aqueous [Cu(CN)4]³⁻ ion, tetrahedral, singlet, ligand bound by 4 C; ligand, in any protonation state: cyanide / ωB97M-V/SMD//B3LYP-D4 with no outer waters / lowest Wiberg bond order from Cu to the ligand's C: 0.25 / highest Wiberg bond order from Cu to the ligand's C: 0.26